DFT (r2SCAN) gives ZnBe31O32 in P3m1 (temperature: 300) a κ_ph ∥ c (300 K, BTE, r2SCAN) of 153.53 W/m·K.